Task: estimate the DFT-HSE06 result for the (110) surface of TaVO4 (space group I41md) (ending in 2 O over TaV, from the bulk band edges).
Answer: EA 4.5 eV

Q: What does DFT-HSE06 give for the RbCrV2O7(100) surface (space group P2/c) (top layer a half-occupied layer of Rb, then O, from the bulk band edges)?
A: The EA is 1.7 eV.

Q: What does DFT-HSE06 give for the (110) surface of MgRuO4 (space group P2/c) (ending in 4 O over Mg2Ru2, from the bulk band edges)?
A: The EA is 5.8 eV.

Q: What does DFT-HSE06 give for the rock-salt CsH(110) surface (top layer CsH, then CsH, from the bulk band edges)?
A: The EA is 0.6 eV.

Task: estimate the DFT-r2SCAN result for the Na2ZrGe2O7(011) surface (space group P-1) (top layer O, then Zr, from the bulk band edges).
Answer: EA 1.6 eV

Task: estimate the DFT-r2SCAN result for the Sr2WO5(001) surface (space group Pnma) (top layer Sr, then O, from the bulk band edges).
Answer: EA 1.0 eV

Task: estimate the DFT-HSE06 result for the MgGaMoO4(001) surface (space group Imma) (top layer Mg2O4, then Ga, from the bulk band edges).
Answer: EA 2.6 eV

Q: What does DFT-HSE06 give for the MgZrN2(001) surface (space group I41/amd) (top layer N, then MgZr, from the bulk band edges)?
A: The EA is 3.2 eV.

Q: What does DFT-HSE06 give for the (010) surface plane of open-framework Si (Si24) (top layer a half-occupied layer of Si, then Si, from the bulk band edges)?
A: The EA is 3.7 eV.
As measured, Si (cubic, Fd-3m) has an electron affinity of 4.01 eV.

Task: estimate the DFT-r2SCAN result for the Ba7In2Se6F8(100) surface (space group C2/m) (top layer Se, then Se, BaIn, Ba, F, F and Se, from the bulk band edges).
Answer: EA 4.5 eV

Q: What does DFT-r2SCAN give for the Ba2SrTeO6(11-1) surface (space group C2/m) (top layer O, then 2 Ba, from the bulk band edges)?
A: The EA is 0.2 eV.

Task: estimate the DFT-HSE06 result for the (100) surface of zinc-blende GeSi (space group F-43m) (ending in Si over Ge, from the bulk band edges).
Answer: EA 4.1 eV